Task: estimate the HSE06 on r2SCAN geometries result for Zn-site-doped ZnO (P63mc, [La]/([La]+[Zn]) = 6.25%, N_La = 2.6×10²¹ cm⁻³) (periodically doped with neutral impurities, r2SCAN cell parameters from before doping, excluding SOC) (remark: this method missed its lab check).
Answer: calculated Δ(E_C − E_V) of the pristine host with the same density n of jellium-compensated electrons -0.273 eV, increase in the optical gap ΔE_g,opt (undoped host, equal electron density in jellium) 1.819 eV, conductivity effective mass of the undoped host with an equal electron concentration in jellium 0.531 m₀ and bare free-carrier plasmon energy of the impurity-free host with the same number of added electrons in jellium 2.62 eV

Q: What does r2SCAN+rVV10 give for the etch step (*Si)Si(OH)3 + H2O(g) + H2O(g) → *SiH + H2O(g) + Si(OH)4(g) (H2O breaking the last Si-Si back bond, with a second H2O as the proton's relay; once the site has reacted with 2 H2O) on Si(111) surface with each topmost Si atom bonded to one H atom (1.15 nm² surface cell) (remark: its k-points omit Γ, so the gap may be too wide)?
A: The E_HOMO − E_vac of the slab before reaction is -4.86 eV and the E_LUMO (slab, before reaction, vs. vacuum) is -3.36 eV.